Computed values

* Ga4SbP3 (#215): PBE enthalpy of mixing ΔH_mix from the F-43m end members GaSb and GaP 55.42 meV/atom